DFT results

With AFQMC on cohesion (with the RPA's size correction), we obtain for ilmenite-type magnesium metagermanate an AFQMC cohesive energy of 5.17 eV atom⁻¹ and a fraction of the cohesive energy due to electron correlation of 38 %.

Calculations on aluminum phosphate (AlPO4) (I-4) with AFQMC on cohesion (with the RPA's size correction) yield an AFQMC cohesive energy of 5.91 eV atom⁻¹ and a fraction of the cohesive energy due to electron correlation of 32 %.